DFT results

Task: estimate the rVV10 result for Zn4Sn2SiGeN8 [P1] (remark: doubtful: it includes the strain energy of another functional's geometry).
Answer: enthalpy of mixing ΔH_mix from the Pc end members Zn₂SnGeN₄ and Zn₂SnSiN₄ 2.262 meV atom⁻¹